Calculated properties

Crystal  Symmetry  System  Method  Remark  Result
MnMg  Pm3̄m, no. 221  Cu(Mn) center, site fraction 1/16  r2SCAN  -  unit-cell edge length a 3.275 angstrom; doped-site bond distance d_avg, averaged over the 8 nearest neighbours 2.751 angstrom; volume change per atom -0.700 %
delafossite CoPdO₂  R3̄m, no. 166  (112̄0) slab, d_slab = 8.6 Å  PW91  -  DOS near E_F (about ±0.2 eV) 0.486 states/eV per atom
HfNiSi  F-43m  (110) surface, 6.1 Å film  PBE  doubtful: it includes the strain energy of another functional's geometry  specific surface energy 2.35 J/m2
Ni₂CoIrSi₄  Pm, no. 6  -  PW91  -  DOS near E_F (about ±0.4 eV) 0.370 states/eV per atom
InAgYNa  P4mm, no. 99  (110) slab, d_slab = 10.3 Å  r2SCAN  -  workfunction 3.19 eV
TaSi₂  P3₂12, no. 153  neutral V(Si) center, 27-atom supercell  PBEsol  -  DOS near E_F (about ±0.4 eV) 0.300 states/eV per atom
W₂Zr₃Si₃  P6₃/mcm, no. 193  neutral W(Zr) center, 32-atom supercell  revPBE  -  DOS near E_F (about ±0.4 eV) 0.572 states/eV per atom
Ti2VCN2  P3m1  -  PBEsol  -  elastic tensor component C33 542.0 GPa; elastic tensor component C44 229.2 GPa